Simulation summary

crystal & case & method & remark & result \\
\hline
mono-Cl-terminated Si(100)-(2×1) (one Cl bonded to each dimer atom) & etch step (*Si)2(*SiCl)GeCl → the surface without it + GeCl2(g) (GeCl2 leaving, with its neighbour's Cl; Ge in place of the reacting Si atom), 1.18 nm² surface cell & r²SCAN+rVV10 & for the first to leave a perfect terrace; other bonds change too & zero-point correction to the reaction energy (to the separated products) -0.11 eV \\
α-cristobalite SiO$_{2}$(101) surface with a single-silanol density of 4.9 nm⁻² & reaction O-Ru(EtCp)* + O3 → O-Ru(EtCpO3)* (oxidant's insertion; following O-H* + Ru(EtCp)(dmpd) → O-Ru(EtCp)* + Hdmpd; the grafted Ru is bonded to one O and one OH of the surface; dmpd = 2,4-dimethylpentadienyl), 1.63 nm² surface cell & r²SCAN+rVV10 & - & zero-point correction to the reaction energy (from the separated reactants to the product) 0.14 eV \\
otherwise uncovered germanium (001) surface with 2×1 periodicity & reaction SiH3* → SiH2* + H* (decomposition of an adsorbed fragment; the group's H moves to a surface Ge atom that is bonded to its site, and its Si atom bonds to a surface Ge atom that is bonded to its site) at neighbouring atoms of two dimers in one row (Ge-SiH3 and Ge-H), 2.56 nm² surface cell & r²SCAN+rVV10 & a state with two lone dangling bonds may have a lower, spin-polarized form & zero-point correction to the reaction energy -0.01 eV \\
adsorbate-free α-Al$_{2}$O$_{3}$(0001) & ligand transfer O* + MoF6 → O-MoF5* + F*, which hands F to a top Al atom (originally bonded to 3 O), 1.37 nm² surface cell & r²SCAN+rVV10 & other bonds change too & zero-point correction to the reaction energy (from the separated reactants to the product) 0.01 eV \\
bare monoclinic HfO2(001) & etch step *HfCl2 + HCl(g) → *HfCl2-Cl + H (on 1 O) (HCl splitting its H-Cl bond; once the site has reacted with 2 HCl), 1.06 nm² cell & r²SCAN+rVV10 & the surface is metastable, as it has a lower form & zero-point correction to the reaction energy (from the separated reactants to the product) 0.14 eV \\
otherwise clean Si(001)-2×1, with its top layer of Ge & reaction SiH2Cl* → SiHCl* + H* (decomposition of an adsorbed fragment; the group's H moves to a surface Ge atom that is three or more bonds from its site, and its Si atom bonds to a surface Ge atom that is three or more bonds from its site) at the two atoms of one dimer (Ge-SiH2Cl and Ge-Cl), 2.36 nm² cell & r²SCAN+rVV10 & a state with two lone dangling bonds may have a lower, spin-polarized form; other bonds change too & zero-point correction to the reaction energy -0.04 eV \\
(10-10)-oriented AlN with one Al–NH$_{2}$ bond per surface Al and one N–H bond per surface N & etch step *Al + *NH2 + HCl(g) → *Al-Cl + NH3(g) (HCl turning NH2 into NH3), 0.93 nm² surface cell & r²SCAN+rVV10 & - & zero-point correction to the reaction energy (from the separated reactants to the separated products) 0.08 eV \\
NH$_{2}$/NH-terminated β-Si$_{3}$N$_{4}$(0001) (6.0 and 6.0 nm⁻², respectively) & reaction N-SiH2I* + H → N-SiHI* + H2 (hydrogen abstraction by a radical; following N-H* + SiH2I2 → N-SiH2I* + HI; the grafted Si is bonded to one NH of the surface), 1.50 nm² supercell & r²SCAN+rVV10 & - & zero-point correction to the reaction energy (from the separated reactants to the separated products) 0.02 eV \\